Simulation summary

With r2SCAN, we obtain for Ca3BSbO3 [#194] a mean electronic relative permittivity of 4.987, a long-wavelength refractive index (mean over directions) of 2.233 and a birefringence (extraordinary less ordinary index) of -0.109.